ordered Sn0.125Si0.875 [Pm] | PET-OMat-S (machine-learned potential) | arithmetic mean of the Voigt and Reuss shear moduli 50.05 GPa | VRH Young's modulus 123.4 GPa | Poisson's ratio (Voigt–Reuss–Hill average) 0.232 | empirically estimated Vickers hardness 7.558 GPa | longitudinal sound speed in the polycrystalline material 6.956 km/s | isotropic aggregate VS 4.108 km/s
ordered Ta0.4Nb0.6N [P-6m2] | PET-MAD-S 1.6 (machine-learned potential) | arithmetic mean of the Voigt and Reuss shear moduli 215.4 GPa | VRH Young's modulus 514.3 GPa | elastic stiffness constant C11 534.9 GPa | elastic stiffness constant C12 146.4 GPa | elastic stiffness constant C13 112.7 GPa | elastic stiffness constant C33 717.9 GPa
NaAuSe [P6_3/mmc] | PET-MAD-S 1.6 (machine-learned potential) (remark: doubtful: the cell is unstable against strain in DFT) | arithmetic mean of the Voigt and Reuss shear moduli 12.05 GPa | VRH Young's modulus 32.92 GPa | elastic stiffness constant C11 101.4 GPa | elastic stiffness constant C12 78.46 GPa | elastic stiffness constant C13 14.31 GPa | elastic stiffness constant C33 36.56 GPa
In2GaAlAs4 [P-42m] | DFT-PBE | arithmetic mean of the Voigt and Reuss shear moduli 30.16 GPa | VRH Young's modulus 75.58 GPa | elastic stiffness constant C11 79.17 GPa | elastic stiffness constant C12 39.16 GPa | elastic stiffness constant C13 36.31 GPa | elastic stiffness constant C33 77.49 GPa
ordered Ge0.5Si0.5C [P6_3mc], cell parameters taken from SnSiC2 | DFT-PBE | arithmetic mean of the Voigt and Reuss shear moduli 126.6 GPa | VRH Young's modulus 254.7 GPa | elastic stiffness constant C11 270.0 GPa | elastic stiffness constant C12 6.85 GPa | elastic stiffness constant C13 -11.85 GPa
CdGeBr6 [R3] | PET-OMAD-S+D3(BJ) (machine-learned potential) | arithmetic mean of the Voigt and Reuss shear moduli 10.18 GPa | VRH Young's modulus 25.93 GPa | elastic stiffness constant C11 39.39 GPa | elastic stiffness constant C12 16.08 GPa | elastic stiffness constant C13 8.28 GPa | elastic stiffness constant C33 30.94 GPa
NiAg [P-6m2] | EAM (force field) | arithmetic mean of the Voigt and Reuss shear moduli 36.25 GPa | VRH Young's modulus 99.24 GPa | elastic stiffness constant C11 177.2 GPa | elastic stiffness constant C12 110.6 GPa | elastic stiffness constant C13 89.11 GPa | elastic stiffness constant C33 201.5 GPa
PbBi [P4/mmm] | PET-OMAD-S (machine-learned potential) | arithmetic mean of the Voigt and Reuss shear moduli 9.35 GPa | VRH Young's modulus 26.40 GPa | elastic stiffness constant C11 66.51 GPa | elastic stiffness constant C12 35.57 GPa | elastic stiffness constant C13 46.42 GPa | elastic stiffness constant C33 59.26 GPa